Calculated properties

GGA-PBEsol run on α-cristobalite SiO2(101) surface with 4.9 single silanol groups per nm², band of the C-C stretch of CH2 bonded to two C (mixed with the bend of CH bonded to two C and Ir; rock of CH2 bonded to two C; the 3rd highest in wavenumber of 4 such; one mode per cell) at the reacting site after the step O-H* + Ir(EtCp)(cod) → O-Ir(cod)* + EtCpH (cod = 1,5-cyclooctadiene), 1.6 nm² cell (remark: not checked against measurements; another conformer than in r2SCAN+rVV10; the product may have lower forms; rough, from few k-points) finished: integrated IR absorption intensity per cell, summed over both in-plane polarisations = 7.1 km/mol
HSE06 ΔSCF on r2SCAN+rVV10 geometries run on fluorinated monoclinic HfO2(-111), with 18.3 F per nm², O atom (bonded to C and Si; one of 2 alike) of intact adsorbed Si(OEt)4, coverage 0.76 per nm² (remark: not checked against measurements; the surface is metastable, as it has a lower form; a bond of the surface opens) finished: ΔBE(O 1s) vs. O bonded to C and Si in TEOS(g) = 1.67 eV
HSE run on amorphous Al2O3 on amorphous InGaZn4O7, In atom (bonded to 6 O at 2.15 to 2.41 Å; bonded to the added O; 0.6 Å into the amorphous InGaZn4O7 from the interface) at interstitial O (charge 0; 2.5 Å into the amorphous InGaZn4O7 from the interface) in a stack (remark: one small model of the interface; includes a wider rearrangement of the stack; atoms move off their sites) finished: ground-state intrinsic atomic orbital charge q_IAO of In = 1.25 e
r2SCAN on HSE06 geometries run on corundum (alumina), F incorporated on the O sublattice next to F incorporated on the O sublattice, charge -1, spin 1/2, about C1 symmetry, nucleus: Al with 1 F at 1.89 Å and 2 O at 1.89 to 1.93 Å, with the most spin (remark: this charge is never the stable one; the isotropic part lacks core polarization) finished: ²⁷Al isotropic hyperfine coupling constant = 34.0 MHz, ²⁷Al dipolar hyperfine coupling b (A_∥ = a_iso + 2b) = 34.0 MHz
HSE06-D3(BJ)//r2SCAN+rVV10 with a ωB97M-V cluster correction run on β-phase Si3N4 (0001) surface functionalized with fluorine at 6.0 atoms/nm² and NH at 6.0 groups/nm², etch step (*N)2SiF2 + HF(g) + HF(g) → (*N)SiF3 + *NH + HF(g) (HF breaking the Si-N back bond, with a second HF as the proton's relay; once the site has reacted with 1 HF; the site also has a dative bond to *NH2), 1.50 nm² cell (remark: not checked against measurements) finished: E(slab with both reactants co-adsorbed) − E(slab) − ΣE(isolated molecules) = -0.98 eV
harmonic transition-state theory on rev-vdW-DF2 run on loss of one H atom from adsorbed HCOOH to the Mo(110) surface, leaving HCOO* and H*, at a PF3 precoverage of 3.6 per nm², 1.12 nm² cell (remark: this method missed its lab check on clean surfaces' barriers) finished: lg(k_fwd/s⁻¹) at 200 °C = 7.7, lg(k_fwd/s⁻¹) at 300 °C = 8.7, lg(k_fwd/s⁻¹) at 400 °C = 9.4, log10 k_b (s⁻¹ per site, unit coverages) at 300 °C = -2.0
optB88-vdW on rev-vdW-DF2 geometries run on bare Rh(111), ordered monolayer of the phosphonic acid C11H26NO3P (R-PO(OH)2 → RPO3H* + ½ H2, R = 11-aminoundecyl) (remark: not checked against measurements; a small difference, which magnifies errors) finished: reaction energy ΔE_r per molecule inserted into the monolayer (from 3.22 to 4.02 molecules/nm², negative if downhill) = -3.3 eV, reaction energy ΔE_r per molecule inserted into the monolayer (from 4.02 to 4.60 molecules/nm², negative if downhill) = -2.8 eV
PBEsol ΔSCF on HSE06 geometries run on monoclinic HfO2(001) on amorphous SiO2, O atom (bonded to 1 Si at 1.62 Å and 1 Hf at 2.02 Å with an angle of 149°; 2.5 Å from the defect's centre; 1.3 Å into the amorphous SiO2 from the interface) at an O vacancy with added 2 H (charge +2; 0.9 Å into the monoclinic HfO2 from the interface) in a stack (remark: atoms' shifts narrowly missed their lab check; one small model of the interface) finished: E_B(O 1s, with defect) − E_B(O 1s, same atom without defect) = 0.67 eV, initial-state contribution to the O 1s core-level shift relative to the same atom without the defect = 0.77 eV, final-state relaxation contribution to the O 1s BE shift vs. the same atom with no defect = -0.10 eV
LDA on r2SCAN+rVV10 geometries run on a free-standing (100) film of 8 cation layers cut from rock salt (Fm-3m) GaN, 2×2 cell, with 3 H2O taken up on each face per 36 Å² cell (remark: the same calculation in r2SCAN+rVV10 missed its lab check; it may have no barrier to the lower form; only metastable) finished: E_surf (mean of both faces, relative to the crystal and free H2O at 0 K) = -1.4 J/m2, average adsorption energy E_ads per H2O molecule, referenced to the clean slab (negative if favourable) = -1.988 eV
harmonic transition-state theory on r2SCAN+rVV10//rev-vdW-DF2 run on reaction Ru(dmbd)(CO)3* → Ru(dmbd)(CO)2* + CO* on Ru(10-15) precovered with 11.8 H per nm², 1.69 nm² cell, dmbd: 2,3-dimethylbutadiene (remark: the same calculation in rev-vdW-DF2 missed its lab check on clean surfaces' barriers; may be too fast, as any rise to the separated fragments isn't counted) finished: log10(reaction probability per collision from the gas) at 300 °C, site blocking by the layer ignored = 0.0
HSE run on ordered Hf0.5Zr0.5O2 (Pc, No. 7), W incorporated on the Hf sublattice next to La incorporated on the Zr sublattice, polar orthorhombic phase, Hf and Zr in alternate (001) planes, charge -3, spin 1, about C1 symmetry, nucleus: O with 1 Hf at 2.02 Å, 1 W at 2.10 Å and 1 La at 2.40 Å, 2.1 Å from the atom with the most spin finished: smallest-magnitude principal value of the ¹⁷O hyperfine tensor = -1.23 MHz, oxygen-17 hyperfine interaction tensor eigenvalue with the middle absolute value = 4.20 MHz, oxygen-17 hyperfine interaction tensor eigenvalue farthest from zero = -4.71 MHz, core-polarisation term of the isotropic ¹⁷O HFCC = 2.37 MHz